DFT results

Crystal; Symmetry; Method; Mass density [g cm⁻³]; E_hull (compound itself excluded from the hull) [meV/atom]; Cohesive energy of the solid [eV/atom]; DOS at the Fermi level [per eV per atom]
BaMo2O6; Pnma; r²SCAN; 6.00; 59; 5.86; 0.15
Lu2HSe; P4/nmm; r²SCAN; 9.38; 88; 4.48; 0.38